DFT results

Ag<sub>2</sub>GeS<sub>3</sub> [Cmc2<sub>1</sub>] by r2SCAN meta-GGA => density 4.76 g/cm³, energy above competing phases 5 meV/atom, cohesive energy 3.36 eV/atom [lab value: density = 4.828 g/cm³ (orthorhombic, calculated from lattice parameters, X-ray)]
Na<sub>3</sub>Sr<sub>2</sub>SbO<sub>6</sub> [C2/m] by PBE0 => formation energy -2.05 eV per atom